Simulation summary

In1 Ti3 [I4/mmm]
functional: r2SCAN
mean atomic volume: 18.2 Å3/atom

Na3NdY2S6 [C2/m]
functional: r2SCAN
VB1–VB2 splitting: 0.00 eV

Ce2 O4 Pu1 Te1 [P4/mmm]
functional: r2SCAN+U
R(450 nm): 22 %
R(550 nm): 24 %
R(633 nm): 23 %
R(650 nm): 22 %

Ir8 Rh1 [I4/mmm]
functional: r2SCAN
real dielectric function ε1(633 nm): -23
imaginary part of the dielectric function at 633 nm: 37

Nb3SeCl7 [P3m1]
functional: r2SCAN + SOC
valence-band spin splitting: 0.00 meV
conduction band spin-splitting energy: 0.00 meV

Ba3RhC4 [C2/m]
functional: r2SCAN
plasma frequency ωp: 2.40 eV
rms band velocity at the Fermi level: 3.40 ×10⁵ m/s
product of resistivity and mean free path: 31.3 ×10⁻¹⁶ Ω m²
lowest plasma frequency ωp: 1.88 eV
highest plasma frequency ωp in any direction: 2.71 eV
ρλ along the most favorable axis: 25.7 ×10⁻¹⁶ Ω m²

Pt2 Sb1 Te1 [R3m], 121Sb Mössbauer spectroscopy
functional: r2SCAN+rVV10
Sb isomer shift relative to InSb: -1.53 mm/s
nuclear quadrupole coupling constant of antimony: -2.36 mm/s
principal component of the electric field gradient at the antimony site: 5.39 ×10²¹ V/m²
Sb quadrupolar asymmetry parameter ηQ: 0.00

Bi1 Co1 In2 La1 [P4/mmm]
functional: r2SCAN+rVV10
formation energy per atom: -0.38 eV per atom

Au1 Zr2 [C2/m]
functional: r2SCAN
single-crystal elastic constant C46: 3.7 GPa

Ca1 Ga2 Si2 [P-3m1]
functional: r2SCAN
Im ε_inter at ħω = 3 eV: 28
Im ε_inter at ħω = 5 eV: 9.0

Al4 Pd5 Pt4 [I4/m]
functional: r2SCAN
single-crystal elastic constant C11: 245 GPa
single-crystal elastic constant C12: 164 GPa
single-crystal elastic constant C13: 161 GPa
single-crystal elastic constant C33: 279 GPa
single-crystal elastic constant C44: 63.9 GPa
single-crystal elastic constant C66: 55.0 GPa

Ir1 Se2 [P-1]
functional: r2SCAN+rVV10
valence band DOS mass: 2.0 m0
effective density of states at the valence band edge at room temperature: 6.9e+19 cm^-3
VB1–VB2 splitting: 0.69 eV

Al4 Au3 In1 Y2 [P-4m2]
functional: r2SCAN
ρ × λ (worst axis): 29.7 ×10⁻¹⁶ Ω m²

MFM-300(V(IV)) (C16H6O10V2)
functional: r2SCAN+rVV10
Pugh's ratio B/G: 3.06
longitudinal acoustic velocity: 7.34 km s⁻¹
sound velocity vT (shear mode): 3.50 km s⁻¹
average sound velocity: 3.94 km s⁻¹
Debye temperature: 435 K
minimal lattice thermal conductivity (k_min): 1.1 W/m·K

NaTlOsF6 [P312]
functional: r2SCAN shifted to the HSE06 gap
theoretical absorption threshold measured from the band-gap energy: 0.05 eV
direct absorption edge (α = 10 μm⁻¹): 5.28 eV
absorption coefficient at 589 nm from direct transitions: 0.00 per μm
ideal solar cell efficiency for a 0.5 μm thick absorber with direct absorption only: 4.0 %

Bi1 La2 Pd9 [P4/mmm]
functional: r2SCAN
theoretical band gap including spin-orbit coupling: 0.00 eV

MnSiO3 [I41/a]
functional: r2SCAN+U
shear modulus: 73.9 GPa
Young modulus: 193 GPa
Poisson coefficient: 0.31
density: 4.31 g/cc
modulus of hydrostatic compression: 167 GPa
universal elastic anisotropy index: 0.16
measured: density = 4.32 g/cm³ (tetragonal garnet); MnSiO3 (clinopyroxene P21/c): bulk modulus = 102 GPa

VCr2Rh9 [P4/mmm]
functional: r2SCAN
incompressibility: 241 GPa

Ir1 O6 Ru1 Sn1 [P4_2nm]
functional: r2SCAN
Ru-projected spin moment magnitude from a calculation with spin-orbit coupling: 0.94 μ_B
Ir-projected spin moment magnitude from a calculation with spin-orbit coupling: 0.28 μ_B
total spin magnetic moment with spin-orbit coupling: 1.04 μB per formula unit

Au1 Nb3 Ti6 [P2_1/m]
functional: r2SCAN
magnetic moment per atom: 0.00 μB/atom

Al3 Si4 Sr2 [Cmce]
functional: r2SCAN
Im ε_inter at ħω = 0.5 eV: 60
Im ε_inter at ħω = 0.75 eV: 37
Im ε_inter at ħω = 1 eV: 26
Im ε_inter at ħω = 1.25 eV: 27
Im ε_inter at ħω = 1.5 eV: 29
Im ε_inter at ħω = 2 eV: 31

Cu1 F6 Li1 Rb1 [Imma]
functional: r2SCAN
principal component of the electric field gradient at the rubidium site: -0.90 ×10²¹ V/m²
Rb quadrupolar asymmetry parameter ηQ: 0.60
absolute value of the nuclear quadrupole coupling constant of rubidium: 2.89 MHz
position of the highest-frequency peak in the rubidium NQR spectrum: 1.53 MHz
principal component of the electric field gradient at the lithium site: -0.26 ×10²¹ V/m²
Li quadrupolar asymmetry parameter ηQ: 0.00

orthorhombic perovskite NaOsO3
functional: r2SCAN
single-crystal elastic constant C11: 299 GPa
single-crystal elastic constant C12: 75.1 GPa
single-crystal elastic constant C13: 150 GPa
single-crystal elastic constant C22: 378 GPa
single-crystal elastic constant C23: 57.3 GPa
single-crystal elastic constant C33: 270 GPa

Cr2 Ni5 Ru1 [Immm]
functional: r2SCAN
L*: 84
CIE 1976 a* coordinate: 0.00
colour coordinate b*: 0.00
chroma in the CIE L*a*b* colour space: 0.00